We ran PBEsol + dilute-defect thermodynamics on Si on Mo's site in Mo5Si3 [I4/mcm] (the 16k Mo site) (remark: not checked against measurements) and found that its effective formation energy at low temperature (stoichiometric crystal) is 2.15 eV. When gaseous TeI4⁺ (doublet, rearranged, cation of: tellurium tetraiodide) is calculated with ωB97X-D3(BJ), the shortest Te-I distance is 2.588 Å. We ran hybrid DFT (HSE06) on Ag on Si's site in α-quartz SiO2 [P3221] (charge 0, spin 1/2, about C2 symmetry, nucleus: Si with 4 O at 1.61 to 1.62 Å, 4.13 Å from the atom with the most spin, mean of 2 alike) (remark: HSE06, which gave the structure, may spread the hole too far) and found that its net spin on the atom (in its Voronoi cell) is 0.001 electrons and its net p spin on the atom (in its PAW sphere) is 0.001 electrons. When an H atom (neighbours Zn at 1.75 Å (which has 4 O), In at 1.95 Å (5 O); nearest O at 2.62 and 2.65 Å) at interstitial H (charge -1; as H on metal; nearest metals Zn at 1.8 Å, In at 1.9 Å, Ga at 2.6 Å, Zn at 2.7 Å and Ga at 3.4 Å) in a-InGaZnO$_{4}$ at a low density of 5.53 g/cm³ is calculated with DFT (r2SCAN) (remark: such values missed their lab check, which had only other elements; a learned potential made the glass; usually not the lowest form at this charge), the quadrupole coupling C_Q of ²H is 0.060 MHz and the field-gradient asymmetry η is 0.10.